Calculated properties

A Si atom (bonded to 4 O at 1.59 to 1.71 Å; 2.1 Å from the defect's centre; 1.7 Å into the amorphous SiO2 from the interface) at an O vacancy (charge +2; 0.3 Å into the amorphous Hf0.5Zr0.5O2 from the interface) in a stack of all-amorphous Hf₀.₅Zr₀.₅O₂-on-SiO₂ stack was studied in HSE06 (remark: one small model of the interface; includes a wider rearrangement of the stack; atoms move off their sites), where its ground-state intrinsic atomic orbital (IAO) charge on the silicon atom equals 1.80 e.
Within HSE06, a Si atom (bonded to 1 O at 1.68 Å, 2 Si at 2.34 to 2.46 Å and 1 Ge at 2.44 Å; 1.4 Å from the defect's centre; 0.9 Å into the amorphous SiO2 from the interface) at an O vacancy (charge 0; 1.8 Å into the amorphous SiO2 from the interface) in a stack of SiO₂/Si₀.₇₅Ge₀.₂₅(001) system with the in-plane lattice parameter fixed to that of Si (remark: one small model of the interface; the alloy is an ordered stand-in) is found to have a ground-state intrinsic atomic orbital (IAO) charge on the silicon atom of 0.46 e.